Computed values

Task: estimate the r2SCAN+rVV10 result for a neutral Al atom on C's site in hydrogen-covered diamond (001) with 2×1 periodicity (1.01 nm² cell).
Answer: Bader charge of the Al atom (in the second atomic layer) 2.36 e, Bader charge of the Al atom (in the third atomic layer (between the dimer rows)) 2.41 e, Bader charge of the Al atom (in the fourth atomic layer (between the dimer rows)) 2.41 e, Bader charge of the Al atom (in the fourth atomic layer (under a dimer row)) 2.41 e, Bader charge of the Al atom (in the sixth atomic layer) 2.41 e and Bader charge of the Al atom (in the ninth atomic layer) 2.41 e

Task: estimate the r2SCAN+rVV10 result for a top Al atom (originally bonded to 5 F) carrying 3 acnac (the surface has 3 F fewer; acnac = 4-iminopent-2-en-2-olate) on α-AlF3(01-12) at the pentacoordinated surface site (1.92 nm² cell) (remark: a state may be metastable).
Answer: Bader charge of the Al atom 2.57 e, total Bader charge of the ligands -2.41 e, outward displacement of the Al atom 3.31 Å and number of the Al atom's remaining bonds to the surface 0

Task: estimate the r2SCAN+rVV10 result for a top Al atom (originally bonded to 3 F and 3 O) carrying 1 N2H4 on F-terminated α-Al2O3(0001) (10.2 F/nm²) (in a rebuilt form of the surface, 1.37 nm² cell) (remark: the surface has many rebuilt forms, and lower ones may exist).
Answer: Bader charge of the Al atom 2.60 e, total Bader charge of the ligands 0.06 e, outward displacement of the Al atom 0.02 Å, length of the Al atom's shortest bond to the surface 1.76 Å and number of the Al atom's remaining bonds to the surface 5